First-principles data

| Compound | Symmetry | Theory | Result | measured |
|---|---|---|---|---|
| Cu19Ni2Pd7 | P4/mmm | PBE | unit-cell parameter a 3.711 angstrom; unit cell dimension c 26.05 angstrom | - |
| BiAu2 | P63/mmc | PBEsol | unit-cell parameter a 5.064 angstrom; unit cell dimension c 5.757 angstrom; D_calc 15.66 g/cm3; nearest-neighbor distance averaged over all atoms 2.879 angstrom; shortest Au–X distance (X in the first shell) 2.879 angstrom; maximum first-shell bond length around gold 3.259 angstrom | BiAu2 (maldonite, Fd-3m): density 15.891 g/cm³ (X-ray density) |